Formula  Space group  Case  Theory  Result
Ti2Ni2InBi  I-42d  -  DFT (PBEsol)  elastic constant C<sub>33</sub> 216.2 GPa; elastic constant C<sub>44</sub> 57.99 GPa; maximum zone-centre phonon frequency ω<sub>max</sub> of the modelled cell 252.8 cm⁻¹; ν<sub>H</sub> 0.288; polycrystalline P-wave velocity 4.965 km/s; isotropic aggregate V<sub>S</sub> 2.710 km/s
ZrOs  R-3m  -  DFT (PBEsol)  elastic constant C<sub>33</sub> 353.1 GPa; elastic constant C<sub>44</sub> 114.7 GPa; maximum zone-centre phonon frequency ω<sub>max</sub> of the modelled cell 228.3 cm⁻¹; ν<sub>H</sub> 0.298; polycrystalline P-wave velocity 5.201 km/s; isotropic aggregate V<sub>S</sub> 2.791 km/s
trigonal Hf<sub>2</sub>V<sub>4</sub>CN<sub>5</sub>  P3m1  -  DFT (PBEsol)  elastic constant C<sub>33</sub> 504.5 GPa; elastic constant C<sub>44</sub> 186.6 GPa; ν<sub>H</sub> 0.273; polycrystalline P-wave velocity 7.447 km/s; isotropic aggregate V<sub>S</sub> 4.162 km/s; θ<sub>D</sub> from the mean sound velocity 650.5 K
TiPt4  I4/m  -  hybrid DFT (HSE06)  elastic constant C<sub>33</sub> 327.4 GPa; elastic constant C<sub>44</sub> 104.5 GPa; maximum zone-centre phonon frequency ω<sub>max</sub> of the modelled cell 179.4 cm⁻¹; ν<sub>H</sub> 0.357; polycrystalline P-wave velocity 4.468 km/s; isotropic aggregate V<sub>S</sub> 2.109 km/s
Mo3Ru2Ni  P-6m2  -  HSEsol  elastic constant C<sub>33</sub> 534.1 GPa; elastic constant C<sub>44</sub> 118.9 GPa; ν<sub>H</sub> 0.333; polycrystalline P-wave velocity 6.425 km/s; isotropic aggregate V<sub>S</sub> 3.216 km/s; θ<sub>D</sub> from the mean sound velocity 450.1 K
tetragonal SrAuPdSi<sub>2</sub>  I-4m2  -  DFT (PBEsol)  elastic constant C<sub>33</sub> 172.7 GPa; elastic constant C<sub>44</sub> 58.47 GPa; directionally averaged bare plasma frequency 5.290 eV; bare in-plane plasma frequency ω<sub>p</sub>,ab 5.026 eV; free-carrier plasma energy in the c direction 5.784 eV; product of resistivity and electron mean free path, averaged over directions 12.62 10⁻¹⁶ Ω m²
trigonal BaInO<sub>6</sub>I  P312  -  GAM  elastic constant C<sub>33</sub> 88.77 GPa; elastic constant C<sub>44</sub> 29.78 GPa; ν<sub>H</sub> 0.307; polycrystalline P-wave velocity 4.826 km/s; isotropic aggregate V<sub>S</sub> 2.549 km/s; θ<sub>D</sub> from the mean sound velocity 332.1 K
trigonal BaSr<sub>2</sub>ZnSi<sub>2</sub>O<sub>8</sub>  P-3m1  -  CAM-B3LYP  elastic constant C<sub>33</sub> 258.8 GPa; elastic constant C<sub>44</sub> 46.62 GPa; ν<sub>H</sub> 0.297; polycrystalline P-wave velocity 6.035 km/s; isotropic aggregate V<sub>S</sub> 3.240 km/s; θ<sub>D</sub> from the mean sound velocity 454.8 K
hexagonal RbZnBi  P-6m2  -  DFT (PBEsol)  elastic constant C<sub>33</sub> 30.60 GPa; elastic constant C<sub>44</sub> 8.78 GPa; ν<sub>H</sub> 0.245; polycrystalline P-wave velocity 2.739 km/s; isotropic aggregate V<sub>S</sub> 1.591 km/s; θ<sub>D</sub> from the mean sound velocity 160.1 K
tetragonal K<sub>2</sub>LiScI<sub>2</sub>Br<sub>4</sub>  I4/m  -  DFT (PBEsol)  elastic constant C<sub>33</sub> 35.59 GPa; elastic constant C<sub>44</sub> 9.52 GPa; maximum zone-centre phonon frequency ω<sub>max</sub> of the modelled cell 257.9 cm⁻¹; mixing energy relative to K<sub>2</sub>LiScBr<sub>6</sub> and K<sub>2</sub>LiScI<sub>6</sub> in the I4/m structure -0.802 meV/atom; ν<sub>H</sub> 0.275; polycrystalline P-wave velocity 2.991 km/s
rhombohedral Pd<sub>5</sub>Sn  R32  -  hybrid DFT (HSE06)  elastic constant C<sub>33</sub> 270.0 GPa; elastic constant C<sub>44</sub> 33.60 GPa; ν<sub>H</sub> 0.380; polycrystalline P-wave velocity 4.419 km/s; isotropic aggregate V<sub>S</sub> 1.947 km/s; θ<sub>D</sub> from the mean sound velocity 261.8 K
Na2SrSiO4  I-42m  -  DFT (PBEsol)  elastic constant C<sub>33</sub> 120.5 GPa; elastic constant C<sub>44</sub> 27.35 GPa; maximum zone-centre phonon frequency ω<sub>max</sub> of the modelled cell 842.7 cm⁻¹; ν<sub>H</sub> 0.356; polycrystalline P-wave velocity 5.450 km/s; isotropic aggregate V<sub>S</sub> 2.575 km/s
tetragonal CaNiPN  P4/nmm  -  hybrid DFT (HSE06)  elastic constant C<sub>33</sub> 286.0 GPa; elastic constant C<sub>44</sub> 77.44 GPa; ν<sub>H</sub> 0.285; polycrystalline P-wave velocity 6.970 km/s; isotropic aggregate V<sub>S</sub> 3.823 km/s; θ<sub>D</sub> from the mean sound velocity 534.0 K
MoTa2VC3  R3m  -  DFT (PBEsol)  elastic constant C<sub>33</sub> 473.6 GPa; elastic constant C<sub>44</sub> 75.16 GPa; ν<sub>H</sub> 0.316; polycrystalline P-wave velocity 6.278 km/s; isotropic aggregate V<sub>S</sub> 3.259 km/s; θ<sub>D</sub> from the mean sound velocity 485.1 K
trigonal Cu<sub>3</sub>Ir<sub>4</sub>Ga<sub>2</sub>  P-3m1  -  DFT (PBEsol)  elastic constant C<sub>33</sub> 403.0 GPa; elastic constant C<sub>44</sub> 63.64 GPa; ν<sub>H</sub> 0.369; polycrystalline P-wave velocity 4.671 km/s; isotropic aggregate V<sub>S</sub> 2.128 km/s; θ<sub>D</sub> from the mean sound velocity 303.1 K
tetragonal Sr<sub>2</sub>MgZnN  P4/mmm  -  DFT (PBEsol)  elastic constant C<sub>33</sub> 99.81 GPa; elastic constant C<sub>44</sub> 28.74 GPa; directionally averaged bare plasma frequency 3.311 eV; bare in-plane plasma frequency ω<sub>p</sub>,ab 3.373 eV; free-carrier plasma energy in the c direction 3.183 eV; product of resistivity and electron mean free path, averaged over directions 18.41 10⁻¹⁶ Ω m²
calcite-type cadmium carbonate  -  under 1.5 GPa  DFT (r2SCAN)  elastic constant C<sub>33</sub> 111.1 GPa; elastic constant C<sub>44</sub> 39.21 GPa; ν<sub>H</sub> 0.353; polycrystalline P-wave velocity 5.714 km/s; isotropic aggregate V<sub>S</sub> 2.720 km/s; θ<sub>D</sub> from the mean sound velocity 404.6 K
Y6MoO12  R-3  -  DFT (PBEsol)  elastic constant C<sub>33</sub> 265.0 GPa; elastic constant C<sub>44</sub> 75.34 GPa; ν<sub>H</sub> 0.304; polycrystalline P-wave velocity 6.730 km/s; isotropic aggregate V<sub>S</sub> 3.569 km/s; θ<sub>D</sub> from the mean sound velocity 502.1 K
trigonal Ta<sub>4</sub>VCN<sub>4</sub>  P3m1  -  DFT (PBEsol)  elastic constant C<sub>33</sub> 842.5 GPa; elastic constant C<sub>44</sub> 212.1 GPa; ν<sub>H</sub> 0.224; polycrystalline P-wave velocity 6.954 km/s; isotropic aggregate V<sub>S</sub> 4.147 km/s; θ<sub>D</sub> from the mean sound velocity 627.3 K
tetragonal CaLaRu<sub>2</sub>Sn<sub>2</sub>  P4mm  -  HSE12s  elastic constant C<sub>33</sub> 101.1 GPa; elastic constant C<sub>44</sub> 21.53 GPa; ν<sub>H</sub> 0.269; polycrystalline P-wave velocity 4.182 km/s; isotropic aggregate V<sub>S</sub> 2.350 km/s; θ<sub>D</sub> from the mean sound velocity 268.7 K
trigonal Cs<sub>3</sub>HF<sub>2</sub>  P-3m1  -  DFT (LDA)  elastic constant C<sub>33</sub> 33.00 GPa; elastic constant C<sub>44</sub> 16.27 GPa; ν<sub>H</sub> 0.308; polycrystalline P-wave velocity 2.828 km/s; isotropic aggregate V<sub>S</sub> 1.491 km/s; θ<sub>D</sub> from the mean sound velocity 168.3 K
trigonal BaBi<sub>2</sub>O<sub>6</sub>  P-31m  -  DFT (r2SCAN)  elastic constant C<sub>33</sub> 81.00 GPa; elastic constant C<sub>44</sub> 30.33 GPa; ν<sub>H</sub> 0.318; polycrystalline P-wave velocity 4.172 km/s; isotropic aggregate V<sub>S</sub> 2.157 km/s; θ<sub>D</sub> from the mean sound velocity 276.7 K
trigonal Sn<sub>2</sub>As<sub>2</sub>Te<sub>5</sub>  P-3m1  -  DFT (LDA)  elastic constant C<sub>33</sub> 52.51 GPa; elastic constant C<sub>44</sub> 42.59 GPa; ν<sub>H</sub> 0.231
tetragonal PtNiSi  P4/nmm  -  DFT (PBEsol)  elastic constant C<sub>33</sub> 403.0 GPa; elastic constant C<sub>44</sub> 68.95 GPa; directionally averaged bare plasma frequency 3.616 eV; bare in-plane plasma frequency ω<sub>p</sub>,ab 3.794 eV; free-carrier plasma energy in the c direction 3.232 eV; product of resistivity and electron mean free path, averaged over directions 29.17 10⁻¹⁶ Ω m²
tetragonal WCoAl<sub>5</sub>  P4/mmm  -  DFT (PBEsol)  elastic constant C<sub>33</sub> 259.0 GPa; elastic constant C<sub>44</sub> 85.40 GPa; ν<sub>H</sub> 0.292; polycrystalline P-wave velocity 6.214 km/s; isotropic aggregate V<sub>S</sub> 3.366 km/s; θ<sub>D</sub> from the mean sound velocity 456.3 K
rhombohedral Ba<sub>2</sub>NCl  R-3m  -  DFT (PBEsol)  elastic constant C<sub>33</sub> 83.23 GPa; elastic constant C<sub>44</sub> 23.66 GPa; ν<sub>H</sub> 0.308; polycrystalline P-wave velocity 3.811 km/s; isotropic aggregate V<sub>S</sub> 2.007 km/s; θ<sub>D</sub> from the mean sound velocity 223.4 K
hexagonal Mg<sub>4</sub>IrAgSn<sub>2</sub>  P-6m2  -  DFT (PBEsol)  elastic constant C<sub>33</sub> 134.8 GPa; elastic constant C<sub>44</sub> 31.52 GPa; ν<sub>H</sub> 0.313; polycrystalline P-wave velocity 4.336 km/s; isotropic aggregate V<sub>S</sub> 2.260 km/s; θ<sub>D</sub> from the mean sound velocity 277.8 K
trigonal Zr<sub>3</sub>S<sub>4</sub>Te<sub>2</sub>  P-3m1  -  r2SCAN+rVV10  elastic constant C<sub>33</sub> 35.48 GPa; elastic constant C<sub>44</sub> 9.76 GPa; ν<sub>H</sub> 0.229
tetragonal InAl<sub>2</sub>As<sub>3</sub>  I-4m2  -  DFT (r2SCAN)  elastic constant C<sub>33</sub> 103.4 GPa; elastic constant C<sub>44</sub> 50.06 GPa; ν<sub>H</sub> 0.266; empirical-model Hv 5.861 GPa; polycrystalline P-wave velocity 5.241 km/s; isotropic aggregate V<sub>S</sub> 2.960 km/s
Ti2W3CN4  P3m1  -  DFT (PBEsol)  elastic constant C<sub>33</sub> 807.9 GPa; elastic constant C<sub>44</sub> 194.2 GPa; ν<sub>H</sub> 0.231; polycrystalline P-wave velocity 7.386 km/s; isotropic aggregate V<sub>S</sub> 4.370 km/s; θ<sub>D</sub> from the mean sound velocity 671.9 K
AlNO4  I-4  -  DFT (r2SCAN)  elastic constant C<sub>33</sub> 75.59 GPa; elastic constant C<sub>44</sub> 38.73 GPa; ν<sub>H</sub> 0.273; polycrystalline P-wave velocity 6.058 km/s; isotropic aggregate V<sub>S</sub> 3.387 km/s; θ<sub>D</sub> from the mean sound velocity 506.7 K
tetragonal Ca<sub>2</sub>La<sub>2</sub>Ir  P4/mmm  -  DFT (PBEsol)  elastic constant C<sub>33</sub> 65.33 GPa; elastic constant C<sub>44</sub> 14.49 GPa; directionally averaged bare plasma frequency 2.727 eV; bare in-plane plasma frequency ω<sub>p</sub>,ab 2.810 eV; free-carrier plasma energy in the c direction 2.552 eV; product of resistivity and electron mean free path, averaged over directions 25.55 10⁻¹⁶ Ω m²